First-principles data

Calculations on CaLaCuAsP [Cm] with PET-OMAD-S (machine-learned potential) yield a formation energy of -1.00 eV per atom.
With PET-OMat-S (machine-learned potential), we obtain for V2Mn [P-3m1] a formation energy of -0.22 eV per atom.
With DFT (PBEsol), we obtain for MnSn [C2/m] a formation energy of 0.04 eV per atom.
Calculations on Cu4Sb6N12O [I-43m] with DFT (PBEsol) yield a formation energy of 0.75 eV per atom.